Calculations on the reaction MoCl5 → MoCl4* + Cl* at a full inhibitor layer of aniline (bound by aniline → C6H6N* + H*; 1.7 per nm²), less one molecule per cell, on bare amorphous HfO2 (1.19 nm² cell, gas at 10 Pa) with transition-state theory on r²SCAN+rVV10 (remark: not checked against measurements; one patch of a glass that a learned potential made; the reference layer relaxed to a lower form; with estimated vibrations) yield a log10 of the forward prefactor in s⁻¹ at 400 °C, with the adsorbed state as the initial state of 13.5 and a log k (base 10, k in s⁻¹) for the surface reaction from the adsorbed state at 400 °C of 9.2. With rev-vdW-DF2 on r²SCAN+rVV10 geometries, we obtain for the reaction Si-Si + NH3 → Si-NH2 + H-Si of one molecule with one Si-Si bond in a-SiC:H (42 at.% H, Si40C44H60) (at one 2.39 Å bond picked for a low transition state, with the attacked Si bonded to 2 C and 2 Si, and the leaving Si to 1 H, 2 C and 1 Si at angles of 98°, 116° and 116° to the bond) (remark: the same calculation in r2SCAN+rVV10 missed its lab check on reaction energies; the glass is a bond-switching model) a ΔE_r with respect to the isolated gas molecule and the empty glass host (exothermic if < 0) of 0.01 eV. Calculations on Sn on S's site in free-standing monolayer 2H-MoS2 with dielectric-dependent range-separated hybrid r²SCAN yield a favored charge state with the Fermi energy at the gap centre of 0.00 e, a most positive stable charge state of 1 e and a lower limit of the stable charge-state range of -1 e. With ωB97X-D3(BJ), we obtain for the transition state of the gas-phase protolysis Ni(CH2CHCH2)Cp + N2H4 → Ni(NH2NH)Cp + CH3CHCH2 (singlet reaction channel) a d(H–C) of the forming bond of 1.33 angstrom and a Mayer bond order of the incipient H···C bond of 0.61. With LAK on r²SCAN geometries, we obtain for an O atom (bonded to 3 Ga at 1.83 to 1.99 Å) in amorphous InGaZnO4 (cooled at 3 K/ps) (defect-free, quenched sample 8) (remark: such values missed their lab check; a learned potential made the glass) a ¹⁷O quadrupolar coupling constant C_Q of 5.16 MHz. Calculations on the aqueous equilibrium [Ge(OH)6]²⁻ + C4H6O6 ⇌ [Ge(C4H3O6)(OH)3]²⁻ + 3 H2O (ligand, in any protonation state: L-tartrate) with LC-ωPBE-D3(BJ)/SMD//B3LYP-D4 with no outer waters (remark: not checked against measurements, and ωB97M-V/SMD's mean absolute error on binding constants is 8.1 log units) yield a logarithmic equilibrium constant log K at 25 °C of 30.9. Calculations on the second transition state (TS2) in the mechanism by which HF cleaves the Ge–O bond of Ge(OGeH3)(OH)2-OGeH3 (a cluster representing GeO2) in water (3 further explicit waters, etchant at 1 mol/L, associative path; at this point: H transfer) with B3LYP-D4/C-PCM yield a Ge(central)–O(leaving) bond length of 1.915 angstrom and an imaginary frequency (absolute value) of 439 cm-1. With rev-vdW-DF2 on r²SCAN+rVV10 geometries, we obtain for one Br atom on free-standing graphene with a single C vacancy (remark: r2SCAN+rVV10 missed the one such barrier measured; the atom probably desorbs more easily than it passes; partly strain, at r2SCAN+rVV10's lattice constant) an energy barrier from its landing spot through the sheet to the opposite side of 5.53 eV.